Calculated properties

At the r2SCAN+rVV10 level, tris(acetylacetonato)ruthenium adsorbed on a full inhibitor layer of (dimethylamino)trimethylsilane (bound by SiMe3(NMe2) → SiC5H14N* + ½ H2; 1.9 per nm²), less one molecule per cell, on bare Ru(0001) (1.57 nm² cell) (remark: not checked against measurements) shows an adsorption energy for molecular (undissociated) adsorption, negative if favourable of -1.37 eV.
According to r2SCAN+rVV10, tris(methylcyclopentadienyl)yttrium adsorbed on a full inhibitor layer of (dimethylamino)trimethylsilane (bound by SiMe3(NMe2) + H* → SiC3H9* + C2H7N; 2.8 per nm²), less one molecule per cell, on amorphous SiO2 with 4.1 OH per nm² (1.45 nm² cell) (remark: not checked against measurements; one patch of a glass that a learned potential made; the slab has a lower form) has an adsorption energy for molecular (undissociated) adsorption, negative if favourable of -0.94 eV.
At the r2SCAN+rVV10 level, SiH3(NSi2H6) adsorbed on a full inhibitor layer of aniline (bound by aniline → C6H6N* + ½ H2; 4.5 per nm²) on pristine TiN(100) (1.78 nm² periodic slab model) (remark: not checked against measurements; its electronic state is in doubt) shows an adsorption energy for molecular (undissociated) adsorption, negative if favourable of -0.34 eV.
At the r2SCAN+rVV10 level, HfCl4 adsorbed on a full inhibitor layer of (dimethylamino)trimethylsilane (bound by SiMe3(NMe2) → SiC3H9* + C2H6N*; 1.2 per nm²) on (2×1)-O/W(110) with 1/2 ML of O at 3-fold sites (1.70 nm² periodic slab model) (remark: not checked against measurements) shows an adsorption energy for molecular (undissociated) adsorption, negative if favourable of -1.77 eV.
According to r2SCAN+rVV10, tricarbonyl(trimethylenemethane)ruthenium adsorbed on bare Cu(100) (1.01 nm² cell) (remark: the adsorbed molecule has a nearly broken bond) has an adsorption energy for molecular (undissociated) adsorption, negative if favourable of -2.06 eV.
According to r2SCAN+rVV10, tetrakis(ethylmethylamido)hafnium adsorbed on a full inhibitor layer of ethanol (bound by EtOH + OH* → C2H5O* + H2O; 5.9 per nm²) on amorphous HfO2 surface bearing 6.7 OH groups per nm² (1.19 nm² periodic slab model) (remark: not checked against measurements; crowded by its periodic images; one patch of a glass that a learned potential made) has an adsorption energy for molecular (undissociated) adsorption, negative if favourable of -0.94 eV.
At the r2SCAN+rVV10 level, MoF6 adsorbed on a full inhibitor layer of bis(dimethylamino)dimethylsilane (bound by SiMe2(NMe2)2 → SiC6H17N2* + ½ H2; 2.0 per nm²) on pristine Mo(110) (1.54 nm² periodic slab model) (remark: not checked against measurements; the adsorbed precursor is ionized, so this holds only at about one per cell) shows an adsorption energy for molecular (undissociated) adsorption, negative if favourable of -2.65 eV.
At the r2SCAN+rVV10 level, HfCl4 adsorbed on a full inhibitor layer of butanethiol (bound by BuSH → C4H9S* + ½ H2; 6.5 per nm²), less one molecule per cell, on bare NiAl(110) (0.92 nm² cell) (remark: not checked against measurements; the reference layer relaxed to a lower form) shows an adsorption energy for molecular (undissociated) adsorption, negative if favourable of -0.38 eV.
At the rev-vdW-DF2//r2SCAN+rVV10 level, tetrakis(ethylmethylamido)hafnium adsorbed on β-Si3N4(0001) covered with Cl (6.0 nm⁻²) and NH (6.0 nm⁻²) (1.50 nm² periodic slab model) (remark: not checked against measurements) shows an adsorption energy for molecular (undissociated) adsorption, negative if favourable of -0.59 eV.